First-principles data

Compound	Space group	System	Method	Remark	Result
Q³ α-cristobalite SiO2(101) surface (4.9 SiOH nm⁻²)	-	band of the rock of SiH3 bonded to O (2 modes per cell) at the reacting site after the step Hf-O-H* + SiH3(NiPr2) → Hf-O-SiH3* + HNiPr2 (earlier: HfCl4 binds at O-H and loses Cl as HCl, then H2O replaces the grafted group's Cl with OH, releasing HCl (three times)), simulation cell of 1.6 nm²	DFT-PBEsol	such values missed their lab check in r2SCAN+rVV10; the product may have lower forms	harmonic band position averaged over modes with intensities as weights 695 cm⁻¹
otherwise H-covered Ge(110)	-	band of the Si-H stretch of SiH3 bonded to Si (2 modes per cell) at the reacting site after the step Si2H6(g) → Si2H5* + H* (at two bonded surface atoms (bare Ge and bare Ge)), 1.4 nm² cell	r²SCAN+rVV10	the product may have lower forms	harmonic band position averaged over modes with intensities as weights 2198 cm⁻¹; 0→1 transition wavenumber (Morse oscillator estimate) 2120 cm⁻¹; harmonic vibrational frequency upon H-to-D isotopic substitution 1574 cm⁻¹
bare α-Al2O3(0001) slab	-	gain peak (mostly the antisymmetric deformation of CH3 bonded to Si; the higher in wavenumber of 2 such) in the infrared difference spectrum (after less before, reacting groups only, field normal to the surface, 20 cm-1 line width) of the step SiMe3(NMe2) → SiMe3* + NMe2*, simulation cell of 1.4 nm²	r²SCAN+rVV10	such values missed their lab check in r2SCAN+rVV10; the product may have lower forms	harmonic normal-mode frequency 1474 cm⁻¹
H–Si(100)(2×1) with one Si–H bond per dimer atom	-	band of the umbrella of CH3 bonded to C (mixed with the wag of CH2 bonded to C and N; one mode per cell) at the reacting site after the step Si-H* + Hf(NEtMe)4 → Si-NEtMe* + HfH(NEtMe)3, simulation cell of 1.2 nm²	DFT-PBEsol	the product may have lower forms	harmonic normal-mode frequency 1332 cm⁻¹
hydroxylated monoclinic HfO2(-111) slab carrying 2.3 bridging and 2.3 terminal OH groups per square nanometer	-	gain peak (mostly the C-C stretch of CH bonded to two C) in the infrared difference spectrum (after less before, reacting groups only, field normal to the surface, 20 cm-1 line width) of the step OH* + aniline → NHPh* + H2O, simulation cell of 1.3 nm²	r²SCAN+rVV10	such values missed their lab check in r2SCAN+rVV10; the product may have lower forms	harmonic normal-mode frequency 1624 cm⁻¹
wurtzite aluminium nitride	-	B–H complex (B_Al–H_i), charge -1, Cs symmetry, local vibrational mode: the 3rd highest of 5, a bend or wag of H across its bond to B	DFT-r2SCAN	-	mode frequency (harmonic) 1471 cm⁻¹; harmonic vibrational frequency of the deuterated defect (H → D) 1070 cm⁻¹; harmonic vibrational frequency with one ¹⁴N atom 1.64 Å from the defect's B replaced by ¹⁵N 1470 cm⁻¹
β-Si3N4(0001) with 6.0 NH2 and 6.0 NH per nm²	-	band of the symmetric N-C stretch of CH3 bonded to N (mixed with the rock of CH3 bonded to N; 2 modes per cell) at the reacting site after the step N-H* + SiMe2(NMe2)2 → N-SiMe(NMe2)2* + CH4, 1.5 nm² cell	rev-vdW-DF2	such values missed their lab check in r2SCAN+rVV10; the product may have lower forms	harmonic band position averaged over modes with intensities as weights 969 cm⁻¹
zinc-blende Si0.5Ge0.5	-	B interstitial (B_i), an ordered alloy, charge +1, C3v symmetry, local vibrational mode: the highest of 3 found about its light atoms	HSE06 at r²SCAN's lattice	the structure may be metastable in r2SCAN; further local modes may be missing	harmonic vibrational frequency (64-site supercell, single k-point) 727 cm⁻¹
4H-carborundum	-	O–O complex (O_i–O_i), 4H polytype, charge 0, Cs symmetry, local vibrational mode: the 3rd highest of 4, mostly of atoms other than the defect's O and O	DFT-r2SCAN	may lie within the host's longitudinal optical band	mode frequency (harmonic) 995 cm⁻¹; harmonic wavenumber for ¹²C → ¹³C isotopic substitution at a site 1.39 Å from the O atom of the defect 967 cm⁻¹
monoclinic zirconium(IV) oxide	P2_1/c	C–Si complex (CO–SiZr), charge +2, at a 3-fold site of O, C1 symmetry, local vibrational mode: the highest of 2	DFT-r2SCAN	its lab check passed, but had no case like this	mode frequency (harmonic) 1032 cm⁻¹; ω_harm (¹²C → ¹³C at the defect's C) 1006 cm⁻¹; harmonic vibrational frequency with silicon-30 substituted for the defect's silicon-28 atom 1030 cm⁻¹; ¹⁸O-labelled mode wavenumber in the harmonic approximation (label replacing one ¹⁶O at 1.42 Å from the C of the defect) 1023 cm⁻¹
cubic diindium trioxide	-	Hf–O complex (Hf_In–O_i), charge +1, C1 symmetry, local vibrational mode: the 2nd highest of 2, an asymmetric Hf-O-In stretch	PBEsol at r²SCAN's lattice	its lab check passed, but had no case like this; may lie within the host's longitudinal optical band	mode frequency (harmonic) 646 cm⁻¹
gaseous SOBr2	-	name: thionyl bromide	ωB97X-D3(BJ)	-	mode 1 harmonic frequency (6 modes sorted low to high) 128 cm⁻¹; mode 2 harmonic frequency (6 modes sorted low to high) 242 cm⁻¹; mode 3 harmonic frequency (6 modes sorted low to high) 294 cm⁻¹; mode 4 harmonic frequency (6 modes sorted low to high) 428 cm⁻¹; mode 5 harmonic frequency (6 modes sorted low to high) 448 cm⁻¹; mode 6 harmonic frequency (6 modes sorted low to high) 1290 cm⁻¹